First-principles data

Al(CH3)3 adsorbed on Al-terminated θ-CuAl2(001) precovered with 3.8 (Cp) per nm² (in-plane cell area 1.83 nm²) was studied in rev-vdW-DF2 (remark: this method missed its lab check on clean surfaces; the surface itself rearranges; the search may have missed a lower arrangement of the layer; the clean surface's cell may differ in width; it binds differently on the clean surface), where its change in adsorbate binding energy from the clean surface (positive = weakened, negative = strengthened) equals 0.15 eV.
Within rev-vdW-DF2, atomic hydrogen adsorbed on the Ir(211) surface at a cyclopentadienyl precoverage of 1.6 nm⁻² (in-plane cell area 1.82 nm²) (remark: this method missed its lab check on clean surfaces; the clean surface's cell may differ in width) is found to have a change in adsorbate binding energy from the clean surface (positive = weakened, negative = strengthened) of 0.01 eV.